Al2 As1 Ga1 P2(010) surface (Imm2), 5.9 Å thick layer
functional: DFT-PBEsol
electron affinity: 5.0 eV

TlSe-type thallium indium sulfide(100) surface, 11.6 Å thick layer
functional: DFT (r2SCAN)
electron affinity: 4.7 eV

ordered AlP$_{0.6}$As$_{0.4}$(100) surface (Imm2), 7.9 Å thick layer
functional: PBE+D3
electron affinity: 4.4 eV

Nb1 O5 V1(010) surface (Cm), 9.3 Å thick layer
functional: hybrid DFT (HSE06)
electron affinity: 4.6 eV

Au1 In1 Te2(11-20) surface (R3m), 6.8 Å thick layer
functional: DFT-PBE
electron affinity: 4.2 eV

LaAlO$_{3}$ (lanthanum aluminium oxide) (I4/mcm), (100) surface plane, 10.8 Å thick layer
functional: DFT-PBE
electron affinity: 2.4 eV

Cl1 Cs1 O3(100) surface (Pmn2$_{1}$), 13.1 Å thick layer
functional: HSE06@PBE
electron affinity: 0.8 eV

BSbO4 (I-4), (100) surface, 9.6 Å film
functional: rSCAN
electron affinity: 3.8 eV